We ran ωB97X-D3(BJ) on the gas-phase abstraction Pt(CH3)2(cod) + Br → Pt(CH2)(CH3)(cod) + HBr (cod: 1,5-cyclooctadiene) and found that its q_Pt (Hirshfeld, product 1) is 0.35 e, its interatomic distance R(Br-H) of the newly created bond in the second product is 1.42 angstrom, its second-product Mayer bond order for the newly created Br–H bond is 0.99 and its Hirshfeld (stockholder) charge on the second product's Br atom is -0.10 e.